DFT results

ordered Sn0.5Si0.5O2 (Pc, #7) (uniaxial strain ε = +2% along [010]) was studied in DFT (PBEsol), where its maximum first-shell bond length around tin equals 1.946 Å and its average lateral strain equals -0.350 %.
Within DFT (PBE), SnGeSiN4 (Pm, #6) (under biaxial strain of +1% in the (001) plane) is found to have a maximum first-shell bond length around tin of 2.111 Å and an out-of-plane strain ε⊥ for the (001) orientation of -0.835 %.
Within DFT (PBE), CuSn4 (Ccce, #68) (under biaxial strain of +2% in the (001) plane) is found to have a maximum first-shell bond length around tin of 3.412 Å and an out-of-plane strain ε⊥ for the (001) orientation of -1.702 %.
ordered Sn0.5Ge0.25Si0.25O2 (Cmmm, #65) (uniaxial strain ε = -0.75% along [010]) was studied in DFT (PBEsol), where its maximum first-shell bond length around tin equals 2.062 Å and its average lateral strain equals 0.066 %.
orthorhombic Ag3Sn (under biaxial strain of +2.4% in the (001) plane) was studied in DFT (PBEsol), where its maximum first-shell bond length around tin equals 3.031 Å and its out-of-plane strain ε⊥ for the (001) orientation equals -2.661 %.
SnSi2 (C2/m) (+2% uniaxial strain along [001]) was studied in DFT (PBEsol), where its maximum first-shell bond length around tin equals 2.770 Å and its average lateral strain equals -0.612 %.
Within DFT (PBEsol), PtPdSn8 (C222) (+1% uniaxial strain along [100]) is found to have a maximum first-shell bond length around tin of 2.803 Å and an average lateral strain of -0.319 %.
Within r2SCAN meta-GGA, lead tin fluoride (C2221, #20) (under biaxial strain of +2% in the (010) plane) is found to have a maximum first-shell bond length around tin of 2.301 Å and an out-of-plane strain ε⊥ for the (010) orientation of -0.317 %.
Within DFT (PBEsol), ordered FeSn0.25Ge1.75 (Amm2, #38) is found to have a maximum first-shell bond length around tin of 3.160 Å.
Within DFT (PBEsol), Mo3Fe3Sn2 (Amm2, #38) (uniaxial strain ε = +2.4% along [001]) is found to have a maximum first-shell bond length around tin of 3.005 Å and an average lateral strain of -0.732 %.
Within DFT (PBEsol), Ag2CuSn (Pmn21, #31) is found to have a maximum first-shell bond length around tin of 2.969 Å.
Within DFT (PBE), Ni3Sn2Sb2 (C2/m, #12) (under biaxial strain of +1% in the (001) plane) is found to have a maximum first-shell bond length around tin of 2.988 Å and an out-of-plane strain ε⊥ for the (001) orientation of -0.934 %.